orthorhombic BaSnS3 (#62), lanthanum-for-barium substitution (La_Ba) / HSE06 hybrid DFT (remark: further charges may be stable) / transition level above valence band (+1/0) 1.65 eV / transition level below conduction band (+1/0) 0.04 eV
orthorhombic Ag2SnSeS2 (#36), missing silver atom (v_Ag) / r²SCAN+rVV10 with HSE06 band edges / transition level above valence band (0/-1) 0.07 eV / transition level below conduction band (0/-1) 0.97 eV
AgCuCdGeSe4 (I-4), Ag vacancy / DD-RSH-CAM / transition level above valence band (0/-1) 0.05 eV / transition level below conduction band (0/-1) 1.07 eV
hexagonal La2O3 (P-3m1), Sr on La's site next to Sr on La's site / PBE0 (remark: the host may rearrange around Sr_La–Sr_La(0)) / transition level above valence band (0/-2) 1.60 eV
cubic GaAl3P4 (#215), silicon-for-aluminum substitution (Si_Al) / HSE06 hybrid DFT / transition level above valence band (+1/0) 2.15 eV / transition level below conduction band (+1/0) 0.16 eV
rhombohedral Cd4ZnSe5 (#160), selenium antisite on the zinc site (Se_Zn) / HSE06 hybrid DFT / transition level above valence band (+1/0) 0.29 eV / transition level below conduction band (+1/0) 1.28 eV
monoclinic copper germanium sulfide (#9), antimony-for-germanium substitution (Sb_Ge) / HSE06 hybrid DFT (remark: further charges may be stable) / transition level above valence band (0/-1) 0.58 eV / transition level below conduction band (0/-1) 0.61 eV
InSiTe3 (C2/m), Br on Te's site, site 8j at 0.24 0.17 0.74 / HSE06 hybrid DFT (remark: further charges may be stable) / transition level above valence band (+1/0) 1.07 eV / transition level below conduction band (+1/0) 0.03 eV
rhombohedral KZn2(BO3)Cl2 (#155), missing boron atom (v_B) / r²SCAN with HSE06 band edges / transition level above valence band (+2/+1) 0.70 eV / transition level below conduction band (+2/+1) 4.89 eV / transition level above valence band (+1/0) 2.07 eV / transition level below conduction band (+1/0) 3.52 eV / transition level above valence band (0/-1) 2.33 eV / transition level below conduction band (0/-1) 3.26 eV
trigonal molybdenum sulfide selenide (MoSeS) (#164), sulfur antisite on the molybdenum site (S_Mo) / HSE06 hybrid DFT / transition level above valence band (0/-1) 0.72 eV / transition level below conduction band (0/-1) 0.58 eV
YPS (Pnma), S vacancy, site 4c at 0.49 0.25 0.69 / HSE06 hybrid DFT (remark: further charges may be stable) / transition level above valence band (+2/+1) 0.75 eV / transition level below conduction band (+2/+1) 0.15 eV
cation-ordered wurtzite Zn3WN4, tungsten antisite on the zinc site (W_Zn), Wyckoff position 4b at (0.25, 0.33, 0.5) / r²SCAN with HSE06 band edges / transition level above valence band (+4/+3) 1.08 eV / transition level below conduction band (+4/+3) 2.76 eV / transition level above valence band (+3/+2) 1.60 eV / transition level below conduction band (+3/+2) 2.25 eV / transition level above valence band (+2/+1) 2.22 eV / transition level below conduction band (+2/+1) 1.63 eV
ferroelectric lithium niobate (#161), copper-for-niobium substitution (Cu_Nb) / HSE06 hybrid DFT (remark: further charges may be stable) / transition level above valence band (+1/-2) 1.70 eV / transition level below conduction band (+1/-2) 3.42 eV / transition level above valence band (-2/-3) 2.13 eV / transition level below conduction band (-2/-3) 2.99 eV / transition level above valence band (-3/-4) 4.19 eV / transition level below conduction band (-3/-4) 0.93 eV
diamond cubic Si (Fd-3m), interstitial Ti / r²SCAN with HSE06 band edges (remark: further charges may be stable) / transition level above valence band (+2/+1) 0.21 eV / transition level below conduction band (+2/+1) 0.94 eV [experiment: Si (Fd-3m): defect level above the valence band 0.29 eV (for Ti, double donor, interstitial Ti, trap H180, apparent activation energy, DLTS), defect level above the valence band 0.28 eV (for Ti, double donor, interstitial, activation energy)]
rhombohedral ZnGaAsS (#160), nitrogen-for-sulfur substitution (N_S) / r²SCAN with HSE06 band edges / transition level above valence band (0/-1) 0.04 eV / transition level below conduction band (0/-1) 1.87 eV
BaZn2(AsO4)2 (P21/c), Cr on Zn's site / HSE06 hybrid DFT (remark: further charges may be stable) / transition level above valence band (+2/+1) 1.57 eV / transition level below conduction band (+2/+1) 3.62 eV / transition level above valence band (+1/0) 3.30 eV / transition level below conduction band (+1/0) 1.89 eV / transition level above valence band (0/-2) 4.89 eV / transition level below conduction band (0/-2) 0.31 eV
orthorhombic ZnMoTeO6 (#18), niobium-for-molybdenum substitution (Nb_Mo) / r²SCAN+rVV10 with HSE06 band edges / transition level above valence band (+1/-1) 1.49 eV / transition level below conduction band (+1/-1) 2.64 eV
trigonal cesium hexafluorohafnate (Cs2HfF6) (#164), barium-for-cesium substitution (Ba_Cs) / r²SCAN with HSE06 band edges (remark: further charges may be stable) / transition level above valence band (+1/0) 7.48 eV / transition level below conduction band (+1/0) 2.09 eV
rhombohedral CsPrS2 (#166), missing cesium atom (v_Cs) / r²SCAN+rVV10 with HSE06 band edges (remark: further charges may be stable; 4f levels left out) / transition level above valence band (0/-1) 0.40 eV / transition level below conduction band (0/-1) 2.60 eV
chalcopyrite InAlAs2, arsenic antisite on the indium site (As_In) / r²SCAN+rVV10 with HSE06 band edges / transition level above valence band (+2/+1) 0.28 eV / transition level below conduction band (+2/+1) 1.36 eV / transition level above valence band (+1/0) 0.72 eV / transition level below conduction band (+1/0) 0.92 eV
cubic MgZn7Se8 (#216), lithium-for-magnesium substitution (Li_Mg) / r²SCAN with HSE06 band edges / transition level above valence band (0/-1) 0.13 eV / transition level below conduction band (0/-1) 2.36 eV
4H-silicon carbide, oxygen-for-carbon substitution (O_C), 2b site (1/3, 2/3, 0.44) / HSE06 hybrid DFT (remark: further charges may be stable) / transition level above valence band (+2/+1) 2.12 eV / transition level below conduction band (+2/+1) 1.03 eV / transition level above valence band (+1/0) 2.52 eV / transition level below conduction band (+1/0) 0.62 eV
orthorhombic SrCaZnP2 (#36), promethium-for-calcium substitution (Pm_Ca) / HSE06 hybrid DFT (remark: 4f levels left out) / transition level above valence band (+1/0) 0.97 eV / transition level below conduction band (+1/0) 0.03 eV
cubic Sr6ZrO8 (#225), vanadium-for-zirconium substitution / HSE06 hybrid DFT / transition level above valence band (+1/0) 2.30 eV / transition level below conduction band (+1/0) 3.00 eV / transition level above valence band (0/-1) 3.38 eV / transition level below conduction band (0/-1) 1.92 eV / transition level above valence band (-1/-2) 4.74 eV / transition level below conduction band (-1/-2) 0.56 eV
o-hafnia (#29), potassium-for-hafnium substitution (K_Hf) / DD-RSH-CAM (remark: further charges may be stable) / transition level above valence band (+3/0) 1.24 eV / transition level below conduction band (+3/0) 5.95 eV / transition level above valence band (0/-1) 1.86 eV / transition level below conduction band (0/-1) 5.33 eV / transition level above valence band (-1/-3) 2.45 eV / transition level below conduction band (-1/-3) 4.74 eV
chalcopyrite MgSiP2 (I-42d), Al on Mg's site / HSE06 hybrid DFT (remark: further charges may be stable) / transition level above valence band (+1/0) 1.95 eV / transition level below conduction band (+1/0) 0.05 eV
tetragonal MgCd3Te4 (#121), tellurium antisite on the cadmium site (Te_Cd), Wyckoff 4d, x = 0, y = 0.5, z = 0.25 / HSE06 hybrid DFT (remark: further charges may be stable) / transition level above valence band (+2/+1) 0.27 eV / transition level below conduction band (+2/+1) 1.75 eV / transition level above valence band (+1/0) 0.56 eV / transition level below conduction band (+1/0) 1.45 eV / transition level above valence band (0/-2) 1.59 eV / transition level below conduction band (0/-2) 0.42 eV
trigonal CsTa3O6(SeO3)2 (#164), missing oxygen atom (v_O), atomic position 6i: 0.49, 0.51, 0.82 / HSE06 hybrid DFT (remark: further charges may be stable) / transition level above valence band (+2/0) 2.62 eV / transition level below conduction band (+2/0) 1.53 eV
Cu2WO4 (P-1), interstitial Cu / r²SCAN with HSE06 band edges / transition level above valence band (+1/0) 1.59 eV / transition level below conduction band (+1/0) 0.75 eV
orthorhombic Nb2PS10 (#18), arsenic-for-sulfur substitution (As_S), 4c site (0.17, 0.11, 0.6) / HSE06 hybrid DFT / transition level above valence band (+1/0) 0.12 eV / transition level below conduction band (+1/0) 2.23 eV / transition level above valence band (0/-1) 1.21 eV / transition level below conduction band (0/-1) 1.15 eV
orthorhombic AgBiSCl2 (#63), silver antisite on the bismuth site (Ag_Bi) / r²SCAN with HSE06 band edges (remark: further charges may be stable) / transition level above valence band (0/-1) 0.01 eV / transition level below conduction band (0/-1) 1.95 eV / transition level above valence band (-1/-2) 0.03 eV / transition level below conduction band (-1/-2) 1.93 eV
Mg2TaN3 (C2/m), Mg vacancy, site 2d at 0 0.5 0.5 / r²SCAN with HSE06 band edges / transition level above valence band (+4/-2) 0.49 eV / transition level below conduction band (+4/-2) 1.64 eV